Calculated properties

r2SCAN+rVV10 gives a single Cl adatom on the Ag(111) surface a minimum adatom–Ag distance at the TS of the lowest-barrier hop of 2.56 Å, a zTS − z_top(clean) for the lowest-barrier hop of 2.07 Å, a Bader charge at the transition state of the lowest-barrier hop of -0.57 e and a magnitude of the adatom's Hirshfeld magnetic moment (spin only) at the easiest hop's transition state of 0.00 μB.